Computed values

Crystal & Symmetry & Method & Density [g/cm^3] & Decomposition energy ΔE_d (compound minus competing phases) [meV per atom] & Cohesive energy per atom [eV atom⁻¹] & Total DOS at the Fermi energy [per eV per atom] \\
\hline
InAl3Bi3As & R3m & DFT-r2SCAN & 6.00 & 69 & 2.97 & 0.00 \\